Computed values

## Pb2Sn2SeTe3 (C2/m), (010) surface, 11.1 Å film
DFT (LDA) results
EA: 4.58 eV

## MnBi<sub>2</sub>Se<sub>4</sub> (I4<sub>1</sub>/amd)
DFT-PBEsol results
lattice constant a: 8.206 angstrom
lattice constant c: 11.61 angstrom

## Mg2Y2Cu (Ibam), (010) surface, 13.5 Å film
r²SCAN+D3(BJ)+SOC results
remark: doubtful: it includes the strain energy of another functional's geometry
surface energy σ: 1.18 J/m^2

## La<sub>2</sub>WO<sub>6</sub> (P2<sub>1</sub>/c), N<sub>O</sub> (site 2 of 3), 1 out of 24
DFT-HSE06 results
lattice constant a: 5.633 angstrom
b: 6.172 angstrom
lattice constant c: 9.375 angstrom
avg. dopant–NN distance: 1.997 angstrom
change in cell volume per atom: -0.268 %